{"compound": "Ru(cyclo[C(CH2CH2)CHCHCHCH])(EtCp) adsorbed on Ru(10-11)", "method": "rev-vdW-DF2", "remark": "this method missed its lab check; some starts fell apart, so it may be short-lived", "E_form (ref. Ru(s), CH₄(g), H₂(g)) [eV]": 10.58}
{"compound": "O-site N in amorphous Ga-Zn mixed oxide ([Ga]:[Zn] = 2:1)", "system": "at an O site originally bonded to Ga at 1.87 Å, Ga at 1.90 Å, Ga at 1.94 Å, Fermi level at the conduction band minimum, against ½N2 and ½O2", "method": "HSE06 (relaxed in HSE06)", "remark": "a learned potential made the glass; not checked against measurements, and a related check on crystals missed; one site in one model", "E^f (q = +1) [eV]": 6.38, "E^f (q = 0) [eV]": 4.34, "E^f (q = -1) [eV]": 2.78}
{"compound": "adsorbed CCHC on Rh(211)", "method": "optB88-vdW//rev-vdW-DF2", "remark": "the same calculation in rev-vdW-DF2 missed its lab check", "formation energy relative to CH₄(g) and H₂(g) [eV]": 3.48}
{"compound": "SiH2OC(CH3)(CHC(CH3)(O)) adsorbed on Si-terminated MnP-type RhSi(011) (axes b < a < c)", "method": "rev-vdW-DF2", "remark": "this method missed its lab check", "E_f (vs. CH₄(g), H₂O(g), SiH₄(g), H₂(g)) [eV]": 1.95}